Computed values

a 2-atom Mo cluster on TiN(111), with a full layer of O in the places of the next N, and H on one O in three (most favorable adsorption geometry found, cluster unreacted with the surface) was studied in PBEsol (remark: the same calculation in r2SCAN+rVV10 missed its lab check; rests on an intact structure that is metastable against reacting with the surface; an idealized termination), where its −E$_{form}$ per atom of the adsorbed cluster, relative to isolated adatoms (positive = stable) equals 0.68 eV and its detachment energy of one atom to an isolated adatom equals 1.35 eV.